DFT results

We ran r2SCAN+rVV10 on Si(nPr)(OMe)3 adsorbed on Si(100)-(2×1), with one Cl on each dimer atom (coverage 0.42 per nm², intact) and found that its minimum nonbonded O(ads)···Cl(surf) distance is 3.03 Å.